Simulation summary

crystal	case	method	remark	result
added oxygen atom in amorphous WN	most stable position in a single cell, tungsten neighbors at 1.96, 1.99 and 2.02 Å	r²SCAN	a most stable site has a host atom moved to another place, and a lower one may have been missed; a learned potential made the glass	vibrational frequency of O in the fixed host (lowest of three modes) 330 cm⁻¹; vibrational frequency of O in the fixed host (middle of three modes) 575 cm⁻¹; vibrational frequency of O in the fixed host (highest of three modes) 720 cm⁻¹
subsurface O_i at the Si-terminated hexagonal MoSi2(10-11) surface	O coverage 9.8 atoms/nm² (7 per cell), most weakly bound atom at its most stable subsurface site within 2.15 Å of the surface, the rest staying adsorbed	rev-vdW-DF2	the layer reconstructs the surface, and other reconstructions may be lower; a whole plane shifted sideways, so it may depend on the slab's size; metastable, as a structure with a displaced host atom lies lower	vibrational frequency of O in the fixed host (lowest of three modes) 309 cm⁻¹; vibrational frequency of O in the fixed host (middle of three modes) 617 cm⁻¹; vibrational frequency of O in the fixed host (highest of three modes) 787 cm⁻¹
atomic O on the stepped Rh(211) surface	the most weakly bound atom of an adsorbed layer of 9.9 O atoms/nm² (7 per cell), with the others left on the surface, most stable site	rev-vdW-DF2	-	vibrational frequency of O in the fixed host (lowest of three modes) 404 cm⁻¹; vibrational frequency of O in the fixed host (middle of three modes) 440 cm⁻¹; vibrational frequency of O in the fixed host (highest of three modes) 482 cm⁻¹
the transition state for diffusion of O into the Sc-terminated ScSi(010) surface	axes c < a < b, 1.7 O atoms/nm², between its most stable site up to 2.15 Å deep and that 2.15 to 4.3 Å deep	rev-vdW-DF2	run without spin, though it may be magnetic	vibrational frequency of O in the fixed host (lower of two modes across the path) 421 cm⁻¹; vibrational frequency of O in the fixed host (higher of two modes across the path) 435 cm⁻¹
added oxygen atom in amorphous VN	begun with parallel moments, in one cell, at the most stable site, with nearby atoms V 1.94, V 1.99, V 2.07, V 2.29 Å away	PBEsol	a most stable site has a host atom moved to another place, and a lower one may have been missed; a learned potential made the glass	vibrational frequency of O in the fixed host (lowest of three modes) 370 cm⁻¹; vibrational frequency of O in the fixed host (middle of three modes) 410 cm⁻¹; vibrational frequency of O in the fixed host (highest of three modes) 484 cm⁻¹
added oxygen atom in amorphous ZrB2	in one cell, at the highest saddle of the easiest endless path, with nearby atoms B 1.49, Zr 2.08, Zr 2.11, Zr 2.15 Å away	r²SCAN	a learned potential made the glass; no mode is imaginary here, as the unstable one also moves the host	vibrational frequency of O in the fixed host (lowest of three modes) 477 cm⁻¹; vibrational frequency of O in the fixed host (middle of three modes) 552 cm⁻¹; vibrational frequency of O in the fixed host (highest of three modes) 619 cm⁻¹
subsurface oxygen occupying an interstitial position in Pt(111)	O coverage 10.6 atoms/nm² (5 per cell), most weakly bound atom at its most stable subsurface site within 2.15 Å of the surface, the rest staying adsorbed	rev-vdW-DF2	the layer reconstructs the surface, and other reconstructions may be lower	vibrational frequency of O in the fixed host (lowest of three modes) 387 cm⁻¹; vibrational frequency of O in the fixed host (middle of three modes) 485 cm⁻¹; vibrational frequency of O in the fixed host (highest of three modes) 555 cm⁻¹
the transition state for diffusion of O into the TiN(100) surface	the most weakly bound atom of an adsorbed layer of 5.6 O atoms/nm² (4 per cell), with the others left on the surface, between its most stable site on the surface and that up to 2.15 Å deep	rev-vdW-DF2	-	vibrational frequency of O in the fixed host (lower of two modes across the path) 474 cm⁻¹; vibrational frequency of O in the fixed host (higher of two modes across the path) 631 cm⁻¹